Crystal	Space group	System	Theory	Magnetic moment on the Ru atom [μ_B]
AlRh	Pm3̄m	Ru_Al defect	optB86b-vdW on r2SCAN geometries	0.65
Ir	Fm3̄m	solute element Ru at the (111)-oriented free surface, unreconstructed, with the B step (close-packed, with a triangular microfacet), on the vicinal (332) surface with terraces 12.5 Å wide, one Ru per 8.1 Å of step, with Ru in place of a top-layer Ir atom in the terrace's middle	PBEsol	0.0